DFT results

## La2TiO5 (100) [Pnma] covered by La2BiO2 (101) [I4/mmm]
r2SCAN+rVV10 results
shortest distance across: 2.37 Å
interface dipole: 0.06 eV

## Pm-3n Nb3Ge(111) on R-3m YOF(0001)
r2SCAN+rVV10 results
shortest distance across: 2.21 Å
interface dipole: 0.81 eV

## bismuth niobate (100) [Pnna] covered by Ni3Sn4 (100) [C2/m]
r2SCAN+rVV10 results
shortest distance across: 1.89 Å

## gadolinium orthogallate (001) [Pnma] covered by PrMg (110) [Pm-3m]
r2SCAN+rVV10 results
shortest distance across: 2.03 Å
interface dipole: -0.26 eV

## BiAlO3 (11-20) [R3c] covered by lanthanum hafnate (110) [Fd-3m]
r2SCAN+rVV10 results
shortest distance across: 1.80 Å

## Pm-3m HfRu(110) on Cmcm YBO3(100)
r2SCAN+rVV10 results
shortest distance across: 2.32 Å
interface dipole: 2.42 eV

## calcium fluoride (111) [Fm-3m] covered by yttrium tetraboride (110) [P4/mbm]
r2SCAN+rVV10 results
shortest distance across: 1.49 Å
interface dipole: 1.78 eV

## Pm-3m FeNi3(111) on P63/mmc LiNbO2(0001)
r2SCAN+rVV10 results
shortest distance across: 2.58 Å
interface dipole: 3.45 eV

## Ag2BaSnSe4 (010) [I222] covered by PdCoO2 (01-15) [R-3m]
r2SCAN+rVV10 results
shortest distance across: 2.39 Å
interface dipole: -0.75 eV

## indium monoselenide (0001) [P6_3/mmc] covered by tantalum hemicarbide (0001) [P-3m1]
r2SCAN+rVV10 results
shortest distance across: 2.53 Å
interface dipole: -0.06 eV

## P42/mnm MoO2(100) on C2/m Y2Si2O7(110)
r2SCAN+rVV10 results
shortest distance across: 2.08 Å
interface dipole: 2.25 eV

## P63/mmc Co(0001) on Pnma SrCO3(100)
r2SCAN+rVV10 results
shortest distance across: 2.12 Å
interface dipole: 1.43 eV

## P42/mnm TaO2(110) on I4/mmm Sr3Ti2O7(001)
r2SCAN+rVV10 results
shortest distance across: 1.83 Å
interface dipole: 2.19 eV

## R-3m Bi3Se4(0001) on P-3m1 SnSe2(0001)
r2SCAN+rVV10 results
shortest distance across: 3.48 Å
interface dipole: -0.45 eV

## ruthenium diarsenide (010) [Pnnm] covered by praseodymium dihydride (110) [Fm-3m]
r2SCAN+rVV10 results
shortest distance across: 1.73 Å
interface dipole: -3.07 eV

## Im-3m Ta(110) on Pnnm FeP2(010)
r2SCAN+rVV10 results
shortest distance across: 2.47 Å
interface dipole: -0.37 eV

## KErS2 (10-14) [R-3m] covered by chromium monoboride (010) [Cmcm]
r2SCAN+rVV10 results
shortest distance across: 2.38 Å
interface dipole: 1.10 eV

## Fm-3m YSe(100) on P4mm PbTiO3(100)
r2SCAN+rVV10 results
shortest distance across: 2.33 Å
interface dipole: -0.56 eV

## silica (101) [P4_12_12] covered by tantalum dioxide (100) [P4_2/mnm]
r2SCAN+rVV10 results
shortest distance across: 1.67 Å
interface dipole: -1.21 eV

## silica (01-11) [P3_221] covered by aluminum (111) [Fm-3m]
r2SCAN+rVV10 results
shortest distance across: 1.74 Å
interface dipole: -1.12 eV

## SrMg2N2 (0001) [P-3m1] covered by YPd3 (111) [Pm-3m]
r2SCAN+rVV10 results
shortest distance across: 2.35 Å
interface dipole: 1.38 eV

## Pm-3m ThRh3(110) on F-43m LiZnN(110)
r2SCAN+rVV10 results
shortest distance across: 1.96 Å
interface dipole: 0.48 eV

## germanium (111) [Fd-3m] covered by nickel arsenide (10-10) [P6_3/mmc]
r2SCAN+rVV10 results
shortest distance across: 2.41 Å
interface dipole: 0.36 eV

## InGaSb2 (001) [P-4m2] [zincblende (100)] covered by LaMg (100) [Pm-3m]
r2SCAN+rVV10 results
shortest distance across: 2.87 Å
interface dipole: -1.51 eV